First-principles data

* α-In₂Se₃-type monolayer of AlGaSe₃ (Se-Al-Se-Ga-Se from the bottom), the polar form is the one with its fourfold metal below, lowest form kept from a search in a 1×1 cell, on the polar form's lattice, space group P3m1: r2SCAN+rVV10 (remark: not checked against measurements; only roughly relaxed, and may have returned to the polar or another known form) total-energy difference E − E(polar) -321.00 meV per 5-atom cell, unsigned electrostatic potential step across it 1.73 V, thickness between the outermost atomic planes 6.21 angstrom
* α-In₂Se₃-type monolayer of Al₂SeTe₂ (Se-Al-Te-Al-Te from the bottom), polarization-flipped form, relaxed in-plane lattice, relative to polar (tetrahedral site at bottom): DFT (LDA) (remark: not checked against measurements; rough, as the gap is nearly or fully closed; the gap closes away from the polar form, so it's sensitive to the k-mesh) total-energy difference E − E(polar) 76.64 meV per 5-atom cell
* α-In₂Se₃-type monolayer of Ga₂SSe₂ (Se-Ga-S-Ga-Se from the bottom), octahedral-metal form with centred middle anion (AbCaB), at the polar phase's lattice: DFT (PBEsol) (remark: not checked against measurements) total-energy difference E − E(polar) 505.40 meV per 5-atom cell
* In₂S₂Se monolayer, α-In₂Se₃ structure, sulfur-indium-sulfur-indium-selenium from the bottom, polarization-flipped form, relaxed in-plane lattice, relative to polar (tetrahedral site at bottom): DFT (LDA) (remark: not checked against measurements) total-energy difference E − E(polar) -1.12 meV per 5-atom cell
* an α-In2Se3-type monolayer of In2Se3, at -2% biaxial strain, in a form with sixfold metals and the middle anion off-centre, on the polar form's lattice: DFT (PBEsol) (remark: not checked against measurements) total-energy difference E − E(polar) -51.16 meV per 5-atom cell
* α-In₂Se₃-type AlGaSSe₂ monolayer, atomic planes Se/Al/S/Ga/Se from bottom to top, ref. polar phase with the 4-coordinated metal on the bottom, AbCaB stacking with both metals 6-coordinated and the central anion centred, fully relaxed lattice: DFT (LDA) (remark: not checked against measurements) total-energy difference E − E(polar) 119.36 meV per 5-atom cell
* α-In₂Se₃-type monolayer of In₂SeTe₂ (Se-In-Te-In-Te from the bottom), polarization-flipped form, relaxed in-plane lattice, relative to polar (tetrahedral site at bottom): DFT (PBEsol) (remark: not checked against measurements; rough, as the gap is nearly or fully closed; the gap closes away from the polar form, so it's sensitive to the k-mesh) total-energy difference E − E(polar) 19.10 meV per 5-atom cell
* α-In₂Se₃-type GaInSSe₂ monolayer, atomic planes Se/Ga/S/In/Se from bottom to top, AbCaB phase, octahedral–octahedral, middle anion central, in-plane lattice held at the polar value, zero at the polar form with the fourfold cation beneath: r2SCAN+rVV10 (remark: not checked against measurements) total-energy difference E − E(polar) 712.54 meV per 5-atom cell